Calculated properties

| formula | system | functional | remark | interfacial Sc–Ti contact density (Sc in the film, Ti in the electrode) [per nm²] | closest Sc(film)···Ti(electrode) contact [Å] | average length of interfacial contacts between Sc atoms of the film and Ti atoms of the electrode [Å] | interfacial Al–Ti contact density (Al in the film, Ti in the electrode) [per nm²] | closest Al(film)···Ti(electrode) contact [Å] | average length of interfacial contacts between Al atoms of the film and Ti atoms of the electrode [Å] |
|---|---|---|---|---|---|---|---|---|---|
| wurtzite-type Al<sub>0.67</sub>Sc<sub>0.33</sub>N(0001) capacitor with Ti-terminated TiN(111) electrodes at zero bias | 8 cation planes thick, ordered alloy with zigzag chains of the rarer cation, rock-salt TiN strained to fit the film, single domain, with Y in place of all the outermost cations at its top interface, polarized away from the top interface, at the interface that the polarization points toward | r2SCAN+rVV10 | not checked against measurements; the electrode is strained by up to 5.6% | 25.3 | 2.78 | 3.69 | 21.7 | 3.01 | 3.03 |